Calculated properties

At the r2SCAN+rVV10 level, the reaction Si-O + HF → Si-F + H-O of one molecule with one Si-O bond in amorphous-phase La$_2$Si$_2$O$_7$ (at one 1.61 Å bond picked for a low transition state, with the attacked Si bonded to 4 O, and the leaving O to 1 Si and 2 La at angles of 121° and 125° to the bond, before the molecule comes) (remark: a learned potential made the glass) shows a net Bader charge of the silicon atom under attack of 3.21 e and an atoms-in-molecules (AIM) net charge of the leaving oxygen of -1.55 e.
At the rev-vdW-DF2 level, H$_2$O$_2$(ads) → OOH(ads) + H(ads) on Ir(111) at a CH$_2$CHCH$_2$ precoverage of 2.9 nm⁻² (cell cross-section 1.03 nm^2) (remark: not checked against measurements; an adsorbed state may be short-lived) shows an energy change of the surface reaction, each species adsorbed on its own of -0.23 eV.
According to one-shot HSE06 on r2SCAN+rVV10 orbitals and geometries, a polar o-phase (Pca21) ZrO$_2$ (011) film with 10 layers of metal ions and vacuum on both sides (bulk P ∥ c, clean slab) (remark: not checked against measurements; it may have no barrier to the lower form; only metastable; the k-mesh can miss a band edge) has a bulk-based EA of the positively polarized surface of 0.58 eV and an E$_{ea}$ relative to the bulk conduction-band edge (negatively polarised face) of 2.51 eV.
At the ωB97X-V level, the transition state for formation of WO(SiCl$_3$)F$_3$ and HF from WOF$_4$ and SiHCl$_3$ by homogeneous vapor-phase silylation (along the singlet reaction coordinate) shows an imaginary frequency ν‡ (absolute value) of 1152 1/cm, a bond length d_W–H of the additional bond between the two reacting species of 2.00 Å, a Mayer bond order for the additional inter-reactant W-H bond of 0.19 and a Hirshfeld fragment charge (first reactant) of -0.08 e.
At the rev-vdW-DF2 level, Ni(dmap)2 adsorbed on Al/Ni-terminated NiAl(110) precovered with 1.2 dmap per nm² (1.64 nm² cell, dmap: 1-dimethylamino-2-propoxide) (remark: this method missed its lab check on clean surfaces; the layer has a lower arrangement that the search missed; the search may have missed a lower arrangement of the layer) shows a binding energy to the surface (negative if bound) of -1.60 eV and a change in adsorption energy relative to the clean surface (positive = weaker binding) of 0.43 eV.
At the ωB97M-V//ωB97X-D3(BJ) level, the reactant complex of the gas-phase reaction Hf(N(CH3)2)3Cp + cyclo[NHSiH2NHSiH2] → Hf(NHSiH2NHSiH2(cyclo[CHCHCHCHCH]))(N(CH3)2)3 (singlet; second reactant: a molecular model of a silazane ring of two Si; surface modeled: silicon nitride) (remark: not checked against measurements; a structure keeps a stray imaginary mode) shows a H$_{rel}$ (298 K, separated reactants as zero) of -52.2 kJ/mol.
At the rev-vdW-DF2//r2SCAN+rVV10 level, trisilylamine adsorbed on bare bixbyite In2O3(111) (coverage 0.56 per nm², intact) (remark: not checked against measurements; at best metastable, as a reacted form is lower in r2SCAN+rVV10) shows a ΔE$_{ads}$ (negative means binding) of -1.00 eV.
At the transition-state theory on rev-vdW-DF2//r2SCAN+rVV10 level, the reaction PH2C(CH3)3(g) → PHC(CH3)3* + H* (dissociative adsorption) at the two atoms of one dimer (bare As and bare As) on clean AlAs(001) with a c(4×4)β surface reconstruction (site on the central dimer of its block, 1.28 nm² cell) (remark: r2SCAN+rVV10 missed its lab check on barriers) shows a log10 of the rate constant (s⁻¹) for reaction from the adsorbed state at 400 °C of 0.4, a log10 of the rate constant (s⁻¹) for reaction from the adsorbed state at 550 °C of 2.7 and a log10 of the rate constant (s⁻¹) for reaction from the adsorbed state at 700 °C of 4.3.
At the LAK on r2SCAN geometries level, Mo-substituted ZnO (P63mc, Zn-site dopant fraction 6.25%, dopant concentration 2.6×10²¹ cm⁻³) (q = 0 dopants in a periodic supercell, undoped-host r2SCAN lattice parameters, site symmetry C$_s$, scalar-relativistic) (remark: not checked against measurements; another form is close in energy, and other methods may prefer it; the Fermi level is uncertain) shows an E$_F$ − E$_C$ of 1.638 eV.
At the rev-vdW-DF2 level, Al(N(CH3)2)Cp adsorbed on Al-terminated Ni2Al3(10-11) shows a ΔΦ (after minus before adsorption) at one adsorbate per 1.21 nm² of -0.34 eV and a highest harmonic vibrational frequency of the adsorbate of 3070 1/cm.
According to RPBE//rev-vdW-DF2, SiClF$_3$(a) → SiClF$_2$(a) + F(a) on Ti$_5$Si$_3$(0001)-Si/Ti (remark: the program warned about an electronic state; the barrier may be too low, as DFT didn't follow the whole path) has an activation barrier relative to the adsorbed reactant of 0.09 eV and a saddle-point energy with respect to the gaseous reactant of -0.71 eV.
At the r2SCAN+rVV10 level, the etch step F2(g) → F (on 1 Ge) + F (on 1 O) (F2 breaking its F-F bond) on bare rutile GeO2(110) (1.07 nm² cell) (remark: sensitive to the slab's thickness; charges from the smooth valence density) shows a sum of the Bader charges of the atoms from the gas phase (products adsorbed) of -0.83 e.
At the ωB97M-V/SMD//B3LYP-D4 level, the aqueous cleavage of the Si-Ge bond of SiH2-Ge on an edge of a ten-atom cage cut from silicon and capped with H, as on a (100) face, with Si elsewhere (a cluster model of SiGe) by HF2⁻ (3 further explicit waters, etchant at 1 mol/L, associative path) (remark: this method missed its lab check) shows a Gibbs energy change ΔG for forming the prereaction complex from the separated reactants at 25 °C of 27.1 kJ/mol, a relative Gibbs energy of TS1 (Si-F formation, 25 °C, separated reactants taken as zero) of 59.7 kJ/mol, a G(first intermediate, adduct) − G(separated reactants) at 25 °C of 46.2 kJ/mol, a Gibbs free energy of the second intermediate (bond cleaved, new group on the central atom) relative to the separated reactants at 25 °C of 55.6 kJ/mol, a Gibbs free energy change at 25 °C from the isolated reactants to the third transition state (transfer of hydrogen) of 58.8 kJ/mol and a Gibbs free energy of the product complex relative to the separated reactants at 25 °C of -36.1 kJ/mol.
At the RPBE on r2SCAN geometries level, the recoil ejection of WH from the surface of initially clean W(110) with 14.2 H atoms added per nm² (whole-group outward normal kick of WH (shared ligands counted), surface bonds 10 W-W + 2 W-H + 2 H-W, W depth 1.10 Å below the highest atom, 0.85 nm² cell at 0 K) (remark: the same calculation in r2SCAN missed its lab check on differences between elements' cohesive energies) shows an energy cost of removing a neutral WH group with both fragment and surface held rigid of 9.50 eV.
At the ωB97M-V/SMD//B3LYP-D4 level, the first transition state in the aqueous oxidation of the Ge-Ge bond of GeH(OH)2-GeH3 (a cluster model of germanium) by H2O2 with HCl (3 further explicit waters, etchant at 1 mol/L, its parts already together, multistep oxidation; at this point: Ge-O forms and 2 H transfers) shows a WBI of the Ge–Ge bond to the leaving group of 0.94, an IAO net charge q(Ge) of the central atom of 1.00 e, a partial charge on the leaving germanium from intrinsic atomic orbital analysis of 0.28 e and a WBI(Ge–O, forming) of 0.46.
At the PBEsol on HSE06 geometries level, substitutional tellurium on the phosphorus site complexed with substitutional silicon on the gallium site in cubic gallium(III) phosphide (charge +1, spin 1/2, about C3v symmetry, nucleus: P with 1 Si at 2.24 Å and 3 Ga at 2.37 to 2.39 Å, 2.24 Å from the atom with the most spin, mean of 3 alike) (remark: this charge is never the stable one) shows a N↑ − N↓ in the atom's Voronoi cell of 0.047 electrons.